crystal; case; method; slab thickness between the outermost non-H nuclei [Å]; minimum interatomic distance excluding H atoms [Å]
2H-GeSi; (101̄0) surface plane, 10.3 Å thick hydrogen-passivated film; DFT (PBE); 7.883; 2.408